formula; symmetry; case; theory; result; experiment
Cu2Cs2Sb2Se5; P-1, triclinic; -; r2SCAN+rVV10; "shear modulus 11 GPa; Young's modulus 28 GPa"; -
cesium tetrafluoroarsenite; P21, monoclinic; -; PBE0; "optical dielectric constant 2.04; lowest optical phonon frequency at Γ 26 1/cm; highest Γ-point phonon frequency including LO–TO splitting 667 1/cm"; -
Cd3HgTe4; P-43m, cubic; -; HSE06 with spin-orbit coupling; theoretical VBM–CBM gap 0.82 eV; Cd0.75Hg0.25Te (alloy, F-43m): optical gap = 1.15 eV (film, electrodeposited as x = 0.72, annealed at 300 C with Hg loss, optical absorption)
InCo4AgSe8; F-43m, cubic; -; HSE; "lattice thermal conductivity along the a axis at 300 K from the Boltzmann transport equation with HSE06 8.43 W/(m K); lattice contribution to the thermal conductivity along b at 300 K (Boltzmann transport, HSE06 hybrid functional) 8.43 W/(m K); phonon thermal conductivity along c at 300 K from Boltzmann transport calculations with the HSE06 hybrid functional 8.43 W/(m K); phonon mean free path at 50% cumulative lattice thermal conductivity at 300 K (BTE, HSE06) 145.5 nm; κ_L,avg (300 K, isotopically pure, BTE, HSE06) 8.56 W/(m K); τ_4ph⁻¹/τ_tot⁻¹ for heat-carrying phonons at T = 300 K (HSE06, Boltzmann equation) 5.3 %"; -
Pt3Si2; I4/mmm; -; r²SCAN; "ρ 14.75 g cm⁻³; signed distance to the hull of all other phases (positive above) 387 meV atom⁻¹; atomization energy per atom 5.63 eV atom⁻¹; DOS(E_F) 0.28 per eV per atom"; -
ZrCo2O6; P-31m, trigonal; -; r²SCAN; "maximum magnetic moment on an individual atom 0.59 μ_B; saturation magnetic polarisation J_s 0.26 T; unsigned degree of spin polarisation at E_F 100 %; energy by which FM order is favored over the best competing order 13 meV per magnetic atom"; -
Cd8Se7S; F-43m, cubic; -; HSE; mean atomic volume 28.5 Å³ per atom; -
CuGaAl4Se8; P-4; -; HSE; theoretical VBM–CBM gap 1.69 eV; -
rhombohedral perovskite CuLaO3; -; (11-20)-oriented surface; r2SCAN+U; specific surface energy 1.24 J m-2; -
Ta2TmN4; Cmcm, orthorhombic; -; r2SCAN, Reuss's bound at 300 K; Reuss bulk modulus K_R at 300 K (r2SCAN) 264.9 GPa; -
Sc3As2S; Immm, orthorhombic; (1 0 3)-oriented surface; r²SCAN; specific surface energy 0.69 J m-2; -
Au8GeS6; Pna21, orthorhombic; -; r²SCAN; "ρ 8.74 g cm⁻³; signed distance to the hull of all other phases (positive above) 80 meV atom⁻¹; atomization energy per atom 3.36 eV atom⁻¹"; -